* CrMo5N8Ti2 [P3m1, trigonal], under biaxial strain of +1% in the (0001) plane: PBE strain along the (0001) plane normal -0.550 %
* Zn2STe [R3m], -0.8% biaxial strain in the (0001) plane: PBEsol strain along the (0001) plane normal 0.500 %
* Pt3Sn2Zn3 [P-6m2, hexagonal], under biaxial strain of -1.5% in the (0001) plane: PBEsol strain along the (0001) plane normal 1.500 %
* HgTe2Zn [R3m, rhombohedral], under biaxial strain of +1.2% in the (0001) plane: PBEsol strain along the (0001) plane normal -0.870 %
* NbO4W [P-6m2, hexagonal], under biaxial strain of +1.5% in the (0001) plane: PBE+D3(BJ) strain along the (0001) plane normal -0.654 %
* Se7TeW4 [P3m1, trigonal], under biaxial strain of -4.5% in the (0001) plane: PBE+D3(BJ) strain along the (0001) plane normal 1.856 %
* C6TaV4W [P-6, hexagonal], under biaxial strain of +1.6% in the (0001) plane: r2SCAN strain along the (0001) plane normal -0.669 %
* Hf2Zr2CN3 [R-3m], +1.5% biaxial strain in the (0001) plane: PBE strain along the (0001) plane normal -1.056 %
* BrClK2 [R-3m, rhombohedral], under biaxial strain of -1.6% in the (0001) plane: PBE strain along the (0001) plane normal 1.520 %
* AlAs3Ga2In3P3 [P31m, trigonal], under biaxial strain of +0.5% in the (0001) plane: PBE strain along the (0001) plane normal -0.225 %
* hexagonal BaSe3V, under biaxial strain of +1% in the (0001) plane: PBE strain along the (0001) plane normal -0.561 %
* CaCdSb2Zn [P3m1, trigonal], under biaxial strain of +2% in the (0001) plane: PBEsol strain along the (0001) plane normal -1.598 %